formula	space group	case	theory	remark	result
GeSi₃C	R3m, #160	Ga atom occupying a Si lattice site (Ga_Si) (site 3 of 6), 1/18 substitution	DFT (PBEsol)	doubtful: it relaxed to a cell whose proportions differ from the given one's by over 8%	N(E) within ~0.4 eV of EF 0.161 states/eV per atom
RbAgH2Br4	I222	(010) surface, 8.1 Å film	DFT (PBEsol)	doubtful: the cells may differ in a second way, such as a distortion that only some of them made, so their differences needn't come from the stated change	E_surf 0.1 J m-2
InAl₄N₂P₃(11-20) surface	R3m, #160	5.5 Å thick layer	DFT (LDA)	doubtful: it includes the strain energy of another functional's geometry	E_surf 1.0 J m-2
Sc₂RuCo(110) surface	Fm-3m, #225	6.6 Å thick layer	DFT (r2SCAN)	-	calculated energy band gap 0.0 eV
Y2GeO5	C2/c	Co substituting for Ge, 1 in 4	DFT (r2SCAN)	-	M_tot per cell 5 Bohr magnetons; largest local spin magnetic moment μ_spin 3.072 Bohr magnetons
Mn₂Co₃Al	Cmmm, #65	-	MACE-MPA-0 (machine-learned potential)	without LO-TO splitting	ω_max(Γ) 359 cm⁻¹
ScPd2Pb	Fm-3m	-	MACE-MPA-0 (machine-learned potential)	-	formation enthalpy -0.7 eV per atom
In3Ga3As4Sb2	Pmm2	P substituting for Sb (next to 4 In), 1 in 4	SevenNet-0 (machine-learned potential)	-	ΔE_sub -0.3 eV